At the RPBE level, AsH<sub>3</sub> adsorbed on the clean NiAl(110) surface (adsorbed as the whole molecule, 1.08 per square nanometre) (remark: at best metastable, as a reacted form is lower in r2SCAN+rVV10) shows a shortest adsorbate–surface As–Ni distance of 2.38 angstrom.

According to vdW-DF2, the AsH<sub>3</sub>/NiSi(010) adsorption system, bare substrate, Pnma axes with b < a and b < c (adsorbed as the whole molecule, 0.89 per square nanometre) (remark: the thin slab distorts; the surface is metastable, as it has a lower form; at best metastable, as a reacted form is lower in r2SCAN+rVV10) has a shortest adsorbate–surface As–Ni distance of 2.51 angstrom.